Calculated properties

We ran PBEsol+U+V (U and V by linear response) on Mn2TiO5 (space group Cmcm, #63) (element: Mn) and found that its band gap by PBEsol+U+V is 2.00 eV.
When the (001) surface of Mg3Pt6HgGa2 (space group I4/mmm) is calculated with RPBE, the adsorption energy of Cl by RPBE is -0.14 eV.
When CdIn2GeN4 (space group I-4) is calculated with r²SCAN+rVV10, the energy of formation is -0.1 eV per atom.
When LiMg2Al2PTe4 (space group P21, #4) is calculated with r2SCAN meta-GGA, the energy above competing phases is 50 meV/atom.